DFT results

Q: What does r2SCAN+rVV10 give for Sc on free-standing graphene with a quadruple vacancy formed by removing one C and its three nearest neighbours (remark: not checked against measurements; a trap on the path costs more to leave; leaving the opening costs more)?
A: The ΔE‡ for passage through the sheet, relative to the landing site is 0.10 eV.